Calculated properties

formula; space group; system; method; N(E) within ~0.2 eV of EF [states/eV per atom]; GH [GPa]; modulus of elasticity (Hill average) [GPa]; c11 [GPa]; c12 [GPa]; c13 [GPa]
Sc₅Sb₄Se; I4/m, No. 87; in the unit cell of Sc₅Sb₄Te; PBEsol; 0.288; 39.01; 97.11; 134.1; 34.74; 19.95